Simulation summary

low quartz (silica), Li_i-Al_Si, in its lowest form at each charge / hybrid DFT (HSE06) (remark: not checked against measurements) / relaxation volume (charge +1, Fermi level at the valence band top) 13.3 Å³ / relaxation volume (charge +1, Fermi level at the conduction band bottom) 30.2 Å³
rutile tin dioxide, V_Sn-Hf_Sn, in the lowest form on its migration path / DFT (r2SCAN) (remark: depends on the cell's size; not checked against measurements) / relaxation volume (charge -4, Fermi level at the valence band top) 13.7 Å³ / relaxation volume (charge -4, Fermi level at the conduction band bottom) -20.6 Å³
m-hafnium oxide, Nb_Hf-N_O, in its lowest form at each charge / DFT (r2SCAN) (remark: the pair may not be bound; not checked against measurements) / relaxation volume (charge -2, Fermi level at the valence band top) 7.0 Å³ / relaxation volume (charge -2, Fermi level at the conduction band bottom) 5.3 Å³
rutile germanium dioxide (P4_2/mnm), Ti_i defect, in the lowest form on its migration path / DFT (r2SCAN) (remark: not checked against measurements) / relaxation volume (charge +2, Fermi level at the valence band top) 27.1 Å³ / relaxation volume (charge +2, Fermi level at the conduction band bottom) 43.6 Å³
diamond cubic Si (Fd-3m), Bi on Si's site next to interstitial Si, in its lowest form at each charge / DFT (r2SCAN) / relaxation volume (charge +1, Fermi level at the valence band top) 25.8 Å³ / relaxation volume (charge +1, Fermi level at the conduction band bottom) 23.0 Å³ / slope of the formation energy with tensile biaxial strain in the (001) plane (charge +1, Fermi level at the valence band top, minimum over orientations) -199 meV/% / slope of the formation energy with tensile biaxial strain in the (001) plane (charge +1, Fermi level at the valence band top, maximum over orientations) -197 meV/% / slope of the formation energy with tensile strain under uniaxial stress along [110] (charge +1, Fermi level at the valence band top, minimum over orientations) -124 meV/% / slope of the formation energy with tensile strain under uniaxial stress along [110] (charge +1, Fermi level at the valence band top, maximum over orientations) -62 meV/%
beta-gallium oxide (C2/m), V_O-Ca_Ga, in its lowest form at each charge / DFT (r2SCAN) (remark: not checked against measurements) / relaxation volume (charge +2, Fermi level at the valence band top) 4.6 Å³ / relaxation volume (charge +2, Fermi level at the conduction band bottom) 19.0 Å³
4H-SiC (P63mc), O on C's site next to Si on C's site, in its lowest form at each charge / DD-r2SCAN (remark: not checked against measurements) / relaxation volume (charge +2, Fermi level at the valence band top) 15.0 Å³ / relaxation volume (charge +2, Fermi level at the conduction band bottom) 16.0 Å³ / slope of the formation energy with tensile biaxial strain in the (001) plane (charge +2, Fermi level at the valence band top) -522 meV/% / slope of the formation energy with tensile strain under uniaxial stress along [100] (charge +2, Fermi level at the valence band top, minimum over orientations) -233 meV/% / slope of the formation energy with tensile strain under uniaxial stress along [100] (charge +2, Fermi level at the valence band top, maximum over orientations) -158 meV/%
GaAs (gallium arsenide), Ge_i defect, in the lowest form on its migration path / DFT-PBEsol (remark: the same calculation in r2SCAN missed its lab check) / relaxation volume (charge 0) 27.3 Å³
TiAl3 (titanium trialuminide) (I4/mmm), P_i defect, most stable site, P next to 5 Al and 4 Ti, host Al displaced off the lattice sites / DFT (r2SCAN) (remark: rough, from a coarse k-mesh) / relaxation volume 13.3 Å³
HfZrO4 (HZO) (Pc), Y_Zr-F_O, an ordered alloy, in its lowest form at each charge / hybrid DFT (HSE06) (remark: not checked against measurements) / relaxation volume (charge -2, Fermi level at the valence band top) 10.3 Å³ / relaxation volume (charge -2, Fermi level at the conduction band bottom) 6.8 Å³ / slope of the formation energy with tensile biaxial strain in the (001) plane (charge -2, Fermi level at the valence band top) -90 meV/% / slope of the formation energy with tensile strain under uniaxial stress along [100] (charge -2, Fermi level at the valence band top) 14 meV/%
corundum (alumina), N_O-Mg_Al, in its lowest form at each charge / DFT (r2SCAN) (remark: not checked against measurements) / relaxation volume (charge -1, Fermi level at the valence band top) 6.9 Å³ / relaxation volume (charge -1, Fermi level at the conduction band bottom) -1.1 Å³
c-boron nitride, V_N-Si_B, in its lowest form at each charge / DFT (r2SCAN) (remark: not checked against measurements) / relaxation volume (charge +1, Fermi level at the valence band top) 3.8 Å³ / relaxation volume (charge +1, Fermi level at the conduction band bottom) 4.3 Å³ / slope of the formation energy with tensile biaxial strain in the (001) plane (charge +1, Fermi level at the valence band top, minimum over orientations) -206 meV/% / slope of the formation energy with tensile biaxial strain in the (001) plane (charge +1, Fermi level at the valence band top, maximum over orientations) -116 meV/% / slope of the formation energy with tensile strain under uniaxial stress along [110] (charge +1, Fermi level at the valence band top, minimum over orientations) -184 meV/% / slope of the formation energy with tensile strain under uniaxial stress along [110] (charge +1, Fermi level at the valence band top, maximum over orientations) 18 meV/%